DFT results

compound  space group  method  computed E_g (G0W0, no excitonic correction) [eV]
Mg2CdSe3  Cc  G0W0 from r2SCAN, before the exciton  3.51
NaTlS₃  Cmc2₁  G0W0 from r2SCAN, before the exciton  1.68
Li₂B₂Se₅  Cmcm  G0W0 from r2SCAN, before the exciton  3.48
double perovskite Ba2YSbO6  Fm-3m  G0W0 from r2SCAN, before the exciton  6.34